compound; symmetry; case; theory; remark; result
BiTi3; Pm-3n; magnesium-for-bismuth substitution, substitution level 1/8; PBEsol; -; DOS within ~0.4 eV of EF 1.522 states/eV per atom
TaHf4SSe9; P1; neutral selenium monovacancy (site 9 of 9), 30-site supercell; TM; -; DOS within ~0.4 eV of EF 0.263 states/eV per atom
Ta7NbN4; P3m1; B substituting for N (site 4 of 4), 1 in 16; HSE06; -; DOS within ~0.4 eV of EF 0.337 states/eV per atom
Pt3SrP; C2/m; neutral interstitial argon, 30-site supercell; HSE12; -; DOS within ~0.4 eV of EF 0.237 states/eV per atom
Mg3YZn3; P63/m; -; LDA; -; DOS within ~0.4 eV of EF 0.405 states/eV per atom
Rh5TiAs; P4/mmm; -; HISS; -; DOS within ~0.4 eV of EF 0.455 states/eV per atom
rhombohedral nickel carbide; -; oxygen-for-carbon substitution, substitution level 1/8; N12; -; DOS within ~0.4 eV of EF 0.624 states/eV per atom
Cu2Ca2PAs; P-6m2; -; rev-vdW-DF2; -; DOS within ~0.4 eV of EF 0.216 states/eV per atom
Co2B; I4/mcm; Be substituting for Co, 1 in 16; PBEsol; -; "DOS within ~0.4 eV of EF 0.998 states/eV per atom; DOS spin polarization near EF -39.09 %; net magnetic moment of the simulation cell (spin only) 11.6 μB; max. atomic spin moment ms 1.016 μB"
Co6Hf2ZrSi6; C2/m; Fe substituting for Co (site 2 of 2), 1 in 12; PBEsol; -; DOS within ~0.4 eV of EF 0.554 states/eV per atom
Co6MgP4; P-6m2; -; PBEsol; -; DOS within ~0.4 eV of EF 0.566 states/eV per atom
Pt2Se3Te; P2/m; neutral Te vacancy, 24-atom cell; rVV10; -; DOS within ~0.4 eV of EF 0.372 states/eV per atom
A15 RhNb3; -; titanium-for-niobium substitution, substitution level 1/24; r²SCAN; -; DOS within ~0.4 eV of EF 0.788 states/eV per atom
Y3Pd2Zn; P-3m1; -; r²SCAN; -; DOS within ~0.4 eV of EF 0.614 states/eV per atom
B20 AlPt; P2_13; germanium-for-aluminum substitution, substitution level 1/16; PBEsol; -; DOS within ~0.4 eV of EF 0.125 states/eV per atom
CuAgHf2; P4mm; neutral interstitial boron, 32-site supercell; r²SCAN; -; DOS within ~0.4 eV of EF 0.443 states/eV per atom
Ag3Pt; Pm-3m; -; r²SCAN+rVV10; doubtful; DOS within ~0.4 eV of EF 0.257 states/eV per atom
Mg3HfNi4; P4/mmm; -; r²SCAN; -; DOS within ~0.4 eV of EF 0.576 states/eV per atom
W (tungsten); -; substitutional aluminum atom, substitution level 1/32; HSE06; -; DOS within ~0.4 eV of EF 0.302 states/eV per atom
Zr3CuAl3Si2; P31m; -; PBEsol; -; DOS within ~0.4 eV of EF 0.401 states/eV per atom
Bi3Sr5; P6_3/mcm; germanium-for-bismuth substitution, substitution level 1/12; r²SCAN+SOC; -; DOS within ~0.4 eV of EF 0.272 states/eV per atom
Al4TaTi; I-4m2; tin-for-aluminum substitution (next to 8 Al and 4 Ti), substitution level 1/16; r²SCAN+SOC; -; DOS within ~0.4 eV of EF 0.472 states/eV per atom
HgSn3Pb2Te6; P-1; -; LDA; -; DOS within ~0.4 eV of EF 0.294 states/eV per atom
GaPd2La; R-3m; aluminum-for-gallium substitution, substitution level 1/8; BEEF-vdW; -; DOS within ~0.4 eV of EF 0.595 states/eV per atom